Computed values

crystal; space group; method; intrinsic a-axis thermopower at 600 K [μV/K]; intrinsic a-axis thermopower at 900 K [μV/K]; thermopower S (undoped, c direction, 600 K) [μV/K]; thermopower S (undoped, c direction, 900 K) [μV/K]
tetragonal MgNaSb; No. 129; r2SCAN+SOC; -55; -80; -743; -587